Compound; Symmetry; Theory; Result
thortveitite-type O7Si2Tm2; -; r2SCAN; compression modulus 160 GPa
AgAu10Sr; Pmmm; r2SCAN; "lightness (L*) 80; CIELAB a* -1; CIELAB b* 6; C* 7"